First-principles data

SevenNet-l3i5 (machine-learned potential) gives CuGeO2 (Cmc21, #36) a lowest zone-center optical phonon frequency (negative if imaginary) of 43.24 cm⁻¹.